r²SCAN gives Ca3Ru2O7 in Cmc21 a formation energy of -2.26 eV atom⁻¹.
HSE gives Pb3(PO4)2 in C2/c a formation energy of -1.93 eV atom⁻¹. Measurements on it find a formation enthalpy of -2.069 eV/atom (single crystal, 298 K).
r²SCAN predicts that Zr2Zn2Al in I4/mmm has a formation energy of -0.36 eV atom⁻¹.
r2SCAN+rVV10 predicts that ScIr3B in Pm-3m has a formation energy of -0.68 eV atom⁻¹.